Calculated properties

Task: estimate the r²SCAN+SOC result for InRu₃Sc₂ (Cmmm).
Answer: atomic volume 16.3 A^3/atom

Task: estimate the GFN1-xTB (tight binding) result for C₅Si₃ (Cm).
Answer: atomic volume 9.7 A^3/atom